Simulation summary

RhCoRu2Ni2 (space group Cm) by PBEsol → calculated band gap 0.00 eV
LaNi3PtAl6 (space group No. 38) by PBEsol+DMFT → calculated band gap 0.00 eV
Ag2TeCl6 (space group No. 148), (11-20) in-plane biaxial strain of +1% by LC-ωPBE → calculated band gap 8.09 eV
Re2S2SeTe, two-dimensional (2D) nanosheet, constrained to the W2S2SeTe lattice by WC → calculated band gap 0.00 eV
Sc2AgZn (space group No. 51), (001) in-plane biaxial strain of +1.5% by OFR2 → calculated band gap 0.00 eV
BeHg2Zn2Se5 (space group No. 160) by MS0 → calculated band gap 0.21 eV
C20H14N2 (space group No. 2) by LDA → calculated band gap 2.00 eV
Co3Pt (space group No. 139), -3% uniaxial strain parallel to [001] by AM05 → calculated band gap 0.00 eV
zirconium orthogermanate (ZrGeO4) (space group No. 125), (001) in-plane biaxial strain of -1% by GW (G₀W₀@r2SCAN) → calculated band gap 5.57 eV
Ga2Al2NAs3 (space group No. 115), (001) in-plane biaxial strain of +2.25% by PBEsol+D3(BJ) → calculated band gap 0.53 eV
SrPbSnO4 (space group No. 63) by HSE06 → calculated band gap 3.92 eV
elemental tin (Sn) (space group No. 166) by HSE12s → calculated band gap 0.00 eV [expt.: Sn (α, Fd-3m): band gap 0.0 eV (300 K)]
MoCoSi4 (space group No. 166) by r2SCAN → calculated band gap 0.00 eV
CrBiTe2 (space group R-3m), at 3 GPa by r2SCAN → calculated band gap 0.00 eV
Zr2S (space group No. 194), pressurized to 10 GPa by PBEsol → calculated band gap 0.00 eV
CrPd8 (space group No. 139), (110)-layered antiferromagnetic order by HSE06 → calculated band gap 0.00 eV
Zn8SeS3Te4 (space group No. 5) by r2SCANh → calculated band gap 2.51 eV
C6H10O6 (space group No. 5), pressurized to 6 GPa by optB86b-vdW → calculated band gap 3.82 eV
Zn3Hg2S4Te (space group No. 44), (001) in-plane biaxial strain of +1.6% by HSE06 → calculated band gap 0.78 eV
ordered In0.5Ga0.5P (space group No. 156), (0001) in-plane biaxial strain of -1.5% by PBEsol → calculated band gap 0.68 eV [expt.: unstrained In0.5Ga0.5P (phase not stated): band gap 1.8 eV]
Cs2KRbMg2Cd2Sb4 (space group No. 42), uniaxial ε_[100] = +2.4%, ε⊥ = 0 by r2SCAN → calculated band gap 0.54 eV
V2CTe (space group P63/mmc) by HSE06 → calculated band gap 0.00 eV
LiHf2Cl6 (space group No. 162) by HSE06 → calculated band gap 0.00 eV
In2ZrF6 (space group No. 162), pressurized to 3 GPa by HSE06 → calculated band gap 2.56 eV
Ni4Cd3Al (space group No. 139), constrained to the Pd4Cd3Al lattice by PBEsol → calculated band gap 0.00 eV
Ga4As3N (space group Pm-3m) by LAK → calculated band gap 0.00 eV
Cd5BeS3Te3 (space group No. 8), -3.6% (001) biaxial strain, out-of-plane dimension fixed by r2SCANh → calculated band gap 1.85 eV
YMnFeGe2 (space group No. 119), +1.5% (001) biaxial strain, out-of-plane dimension fixed by HSE06 → calculated band gap 0.00 eV
CrNi6Bi (space group No. 123) by r2SCAN → calculated band gap 0.00 eV
Pb3Cd2Se5 (space group No. 166) by mBEEF → calculated band gap 0.63 eV
SnSi4CGe4 (space group I-4m2) by BEEF-vdW → calculated band gap 0.00 eV
BaMnOsO6 (space group No. 149), ↑↑↓ spin order by r2SCAN → calculated band gap 0.33 eV